Computed values

O vacancy with added OH near the interface of SiO2 on Si0.75Ge0.25(001) strained to Si, distance from interface 1 into the Si0.75Ge0.25: 0.3 Å by HISS (remark: one site in one model; a lower structure may be missing; not checked against measurements) → passivation reaction energy (negative if exothermic) exchanging atoms with H2 molecules and O2 molecules (Fermi level at mid-gap of Si0.75Ge0.25) -4.13 eV, passivation reaction energy (negative if exothermic) from H2O, releasing 1/2 H2 (Fermi level at mid-gap of Si0.75Ge0.25) -1.37 eV
V_O with OH added near the Si4O5N2/Si(001) interface, depth in a-Si4O5N2 = 0.3 Å, relative to interface 1 by HISS (remark: one site in one model; a lower structure may be missing; its depth differs with its charge; not checked against measurements) → passivation reaction energy (negative if exothermic) exchanging atoms with H2 molecules and O2 molecules (Fermi level at mid-gap of Si) -3.36 eV, passivation reaction energy (negative if exothermic) from H2O, releasing 1/2 H2 (Fermi level at mid-gap of Si) -0.60 eV